Simulation summary

YRhCuGe2 (I-4m2) by r2SCAN => yttrium 4d occupation number per atom 2.1, band center ε_4d − EF of occupied Y states -2.62 eV, rhodium 4d occupation number per atom 8.5, band center ε_4d − EF of occupied Rh states -2.72 eV, copper 3d occupation number per atom 9.7, band center ε_3d − EF of occupied Cu states -3.50 eV
OsHfGe (P-62m) by r2SCAN => hafnium 5d occupation number per atom 3.0, band center ε_5d − EF of occupied Hf states -3.15 eV, osmium 5d occupation number per atom 7.1, band center ε_5d − EF of occupied Os states -2.91 eV, germanium 4s occupation number per atom 1.2, band center ε_4s − EF of occupied Ge states -10.23 eV